{"formula": "PtHf2S5", "sg": "P-1", "xc": "r²SCAN+rVV10", "ρ [g/cm3]": 6.85, "energy relative to competing phases [meV per atom]": 131, "atomisation energy per atom [eV per atom]": 5.71}